First-principles data

We ran r2SCAN on ordered Zr₁.₅Ti₀.₅Bi in Immm and found that its E_form is -0.41 eV atom⁻¹.

When RhPt3 in I4/mmm is calculated with r2SCAN, the E_form is -0.03 eV atom⁻¹.